First-principles data

| formula | case | functional | remark | minimum bond distance r_min(Ga–O) [Å] | longest Ga–O bond length [Å] |
|---|---|---|---|---|---|
| amorphous InGaZnO4 with 6.9 OH per nm² | surface Ga atom (bonded to 5 O; 4.4 Å below the adsorbate-free surface's top heavy atom) beside intact adsorbed Si2Cl6, coverage 0.86 per nm² | r2SCAN+rVV10 | one small patch, and a learned potential made the glass; the surface is metastable, as it has a lower form; at best metastable, as a reacted form is lower; a bond of the surface opens | 1.85 | 2.03 |